Calculated properties

We ran HSE06 on the neutral Te vacancy (site 3 of 6) in Mg3HgZn2Te6 (P3m1, No. 156) (36-atom supercell) and found that its calculated largest E_g near the Fermi energy is 1.379 eV and its calculated gap between the highest occupied and lowest unoccupied levels is 1.379 eV.
We ran LDA on Au7In6Sn2 (R3) and found that its density of states N(E) averaged over approximately E_F ± 0.4 eV is 0.391 states/eV per atom.
When YNi2Ge (P6_3/mmc, No. 194) is calculated with HSE06, the calculated E_gap is 0.0 eV.
When the (001) surface of V2CuGa (P2_1/m, No. 11) (8.3-Å-thick slab) is calculated with PBEsol, the work function is 5.1 eV.
We ran PBEsol on the (110) surface of Ca2BiF (P2_1/c, No. 14) (10.6-Å-thick slab) and found that its IP is 3.9 eV.
When Cr substituting for Cu in stannite Cu2ZnGeS4 (I-42m) (1 in 10) is calculated with r²SCAN+rVV10, the substitution energy E_sub is 0.4 eV.
We ran PBEsol on Pb substituting for Si (site 1 of 7) in Sn4Ge5Si7 (Cm) (1 in 14) and found that its density of states N(E) averaged over approximately E_F ± 0.4 eV is 0.113 states/eV per atom.
We ran PBEsol on the (010) surface of Ca2ZrO4 (Pbam, No. 55) (19.6-Å-thick slab) and found that its calculated E_gap is 3.5 eV.
We ran r²SCAN on Ti substituting for Y in Y2C3N6 (R-3c) (1 in 8) and found that its total spin moment m_s of the cell is 1 μ_B.
When the (110) surface of MnRuNiGa (F-43m, No. 216) (4.1-Å-thick slab) is calculated with HSE06, the calculated E_gap is 0.0 eV.
When Se at the B position in Ta3B2 (P4/mbm, No. 127) (1/12 substitution) is calculated with HSEsol, the density of states N(E) averaged over approximately E_F ± 0.4 eV is 0.199 states/eV per atom.
When Sr2Rh4Sn3Sb (C222, No. 21) is calculated with LDA, the density of states N(E) averaged over approximately E_F ± 0.4 eV is 0.584 states/eV per atom.
When the (001) surface of AgBO2 (C2/c) (11.4 Å film) is calculated with r²SCAN, the surface energy is 0.7 J/m^2.
When a neutral Mg vacancy in MgHfAl2 (P4/mmm) (32-atom cell) is calculated with r²SCAN+rVV10+SOC, the density of states N(E) averaged over approximately E_F ± 0.4 eV is 0.305 states/eV per atom.
We ran LDA on the (100) surface of Ni3Sn (I4/mmm) (7.5 Å film) and found that its density of states N(E) averaged over approximately E_F ± 0.2 eV is 1.209 states/eV per atom.
When Ca3Pt4Ga4 (I-42m, No. 121) is calculated with vdW-DF, the density of states N(E) averaged over approximately E_F ± 0.4 eV is 0.330 states/eV per atom.
We ran HSE06 on the (001) surface of ordered Ta0.2Nb0.8 (I4/m, No. 87) (6.5-Å-thick slab) (remark: doubtful: it includes the strain energy of another functional's geometry) and found that its surface energy is 2.7 J/m^2.
We ran PBEsol on the (10-11) surface of Au8AgZn6 (R-3) (11.9 Å film) and found that its calculated E_gap is 0.0 eV.
When Sn substituting for In (site 4 of 8) in In4P3As (P3m1) (1 in 24) is calculated with r²SCAN+D3(BJ)-ATM (remark: doubtful), the total spin moment m_s of the cell is 0.470 μ_B and the highest spin moment of any atom is 0.068 μ_B.
When a neutral S-on-Ge antisite defect in AgRhGeS4 (Imma, No. 74) (28 atoms per supercell, pure elements as reference) is calculated with PET-OMat-S+D3(BJ) (machine-learned potential), the energy of formation is 2.3 eV.
When MgHg2Se3 (Cm, No. 8) is calculated with N12, the cell volume per atom is 28 Å^3/atom.
When the (110) surface of SrAsH (P2_1/m, No. 11) (9.5-Å-thick slab) is calculated with r²SCAN+D3(BJ)+SOC (remark: doubtful: it includes the strain energy of another functional's geometry), the surface energy is 0.5 J/m^2.
When a neutral Ir vacancy in SrRu2IrGa4 (R-3m) (32-atom cell) is calculated with r²SCAN, the mean outward displacement of first-shell atoms from the defect site is -0.113 Å and the largest displacement of a host atom is 0.227 Å.
We ran r²SCAN on Zr at the Ti position in TiNb6Ga (Amm2, No. 38) (1/4 substitution) and found that its density of states N(E) averaged over approximately E_F ± 0.4 eV is 0.992 states/eV per atom.
We ran PBEsol on Mn at the Sc position in ScAl2Si2 (P-3m1, No. 164) (11.1% Mn substitution) and found that its unit-cell parameter a is 4.102 Å, its lattice parameter c is 6.161 Å, its average distance from the dopant site to its 6 nearest neighbors is 2.694 Å and its relative variation of the volume per atom is -0.837 %.
When InAl4P3Sb2 (R3m, No. 160) is calculated with HSE06, the unit-cell parameter a is 4.124 Å, the lattice parameter c is 50.60 Å, the density is 3.737 g/cm3, the mean distance to the closest neighbouring atom is 2.441 Å and the shortest interatomic distance is 2.356 Å.
When La3CoC4 (P-1, No. 2) is calculated with PBEsol+DMFT, the calculated E_gap is 0.0 eV.
When MgCdZn2Te4 (Pm, No. 6) is calculated with HSE06, the calculated largest E_g near the Fermi energy is 1.964 eV and the calculated gap between the highest occupied and lowest unoccupied levels is 1.964 eV.
When SrPdAs (P63/mmc) is calculated with PBEsol+SOC (remark: doubtful), the density of states N(E) averaged over approximately E_F ± 0.4 eV is 0.637 states/eV per atom.
When NbRhNi (Amm2, No. 38) is calculated with LDA (remark: doubtful: it includes the strain energy of another functional's geometry), the formation enthalpy is -0.3 eV/atom.
When the (11-20) surface of FeCo6Pd (P3m1, No. 156) (5.0-Å-thick slab) is calculated with PBEsol, the calculated E_gap is 0.0 eV.
We ran PBEsol+DMFT on CrTe2I (C2/m, No. 12) and found that its max. long-lived d moment (PM state) is 3.478 μ_B and its largest unscreened (instantaneous) d-shell local moment is 3.677 μ_B.